iron(II) tetrafluoroborate in C2/m, no. 12, (110) surface, top layer F, then F and B, from the bulk band edges by r2SCAN+U+rVV10 → ionization potential (IP) 7.94 eV
Pb4Zr3TiO12 in Cm, (010) surface, ending in half a plane of Pb2Zr2O2 over O, from the bulk band edges by r2SCAN → ionization potential (IP) 5.09 eV
beryllium metaphosphate in C2221, no. 20, (100) surface, top layer a half layer of O, then a half layer of P, 2 O, a half layer of O and Be2P, from the bulk band edges by HSE06 → ionization potential (IP) 9.85 eV
juangodoyite Na2Cu(CO3)2, (100) surface, top layer NaO, then O, from the bulk band edges by r2SCAN → ionization potential (IP) 5.82 eV
Mn3Nb(PO4)4 in P1, no. 1, (01-1) surface, top layer a half layer of O, then Mn, from the bulk band edges by r2SCAN+U → ionization potential (IP) 4.88 eV
BaPt4As6 in C2/c, no. 15, (001) surface, top layer a half layer of BaPt2, then As, from the bulk band edges by r2SCAN → ionization potential (IP) 3.86 eV
HgCd3Se4 in P-43m, (100) surface, ending in Cd (out of HgCd) over 2 Se, from the bulk band edges by r2SCAN+rVV10 → ionization potential (IP) 5.56 eV
Na(H3PO4)(HSO4) in P21, no. 4, (001) surface, top layer H, then O, O and P, from the bulk band edges by HSE06 → ionization potential (IP) 8.23 eV
strontium metaphosphate in P21/c, no. 14, (011) surface, top layer O, then PO2, from the bulk band edges by r2SCAN → ionization potential (IP) 8.25 eV
KAsOF4 in P21/c, no. 14, (100) surface, top layer K, then F, from the bulk band edges by r2SCAN → ionization potential (IP) 7.80 eV
Y4MgV3O12 in P-1, no. 2, (001) surface, top layer 1.5 O (out of 2 O), then MgV, from the bulk band edges by HSE06 → ionization potential (IP) 4.94 eV
Sr2Cu2HfS5 in C2/m, no. 12, (10-1) surface, top layer Cu, then S, from the bulk band edges by HSE06 → ionization potential (IP) 5.19 eV
BiMnS2Cl in Pnma, (100) surface, ending in half a plane of S over Bi, from the bulk band edges by HSE06 → ionization potential (IP) 5.91 eV
Ba2InIrO6 in C2/m, no. 12, (100) surface, top layer BaO (out of Ba2InIrO), then 2 O, BaInIr (out of Ba2InIrO) and O, from the bulk band edges by r2SCAN → ionization potential (IP) 3.08 eV
Ba2NdRuO6 in C2/m, (001) surface, ending in half a plane of Nd over O, from the bulk band edges by r2SCAN (remark: 4f levels left out) → ionization potential (IP) 2.42 eV
BaSr5O6 in C2/m, (131) surface, ending in BaSr5O6 over BaSr5O6, from the bulk band edges by HSE06 → ionization potential (IP) 4.42 eV
Ba4Si3Br2 in P21/c, no. 14, (10-1) surface, top layer Ba, then Ba and Br, from the bulk band edges by HSE06 → ionization potential (IP) 2.02 eV
Y2NiAlO6 in P21/c, (001) surface, ending in half a plane of O over NiAl, from the bulk band edges by r2SCAN+U → ionization potential (IP) 6.10 eV
Cu3VTe2Se2 in Cmm2, no. 35, (021) surface, top layer V, then Se, from the bulk band edges by HSE06 → ionization potential (IP) 4.26 eV
NiSb2O4 in P42/mbc, (110) surface, ending in O over Sb and O, from the bulk band edges by r2SCAN+U → ionization potential (IP) 6.61 eV
aluminum chloride in C2/m, no. 12, (010) surface, top layer a half layer of Cl, then Al, from the bulk band edges by HSE06 → ionization potential (IP) 9.75 eV
LiB6C in Amm2, no. 38, (011) surface, top layer B, then 2 B and Li, from the bulk band edges by r2SCAN → ionization potential (IP) 5.83 eV
Hg2ZnS3 in Cmc21, no. 36, (010) surface, top layer S, then Hg2ZnS2, from the bulk band edges by HSE06 → ionization potential (IP) 6.35 eV
Rb2MnTe2 in Ibam, no. 72, (110) surface, top layer Rb, then Te, from the bulk band edges by HSE06 → ionization potential (IP) 3.53 eV